DFT results

Calculations on cubic boron arsenide in F-43m, #216 with a fit to the RPA's screening (on r2SCAN's bands) yield an inverse range of the screening of 1.36 Å⁻¹. Calculations on LiGeBr3 in R3c with a fit to the RPA's screening (on r2SCAN's bands) yield an inverse range of the screening of 1.15 Å⁻¹. Calculations on cadmium gallium selenide in R-3m, #166 with a fit to the RPA's screening (on r2SCAN's bands) yield an inverse range of the screening of 1.20 Å⁻¹. Calculations on CdLi2GeO4 in I-42m, #121 with a fit to the RPA's screening (on r2SCAN's bands) yield an inverse range of the screening of 1.38 Å⁻¹.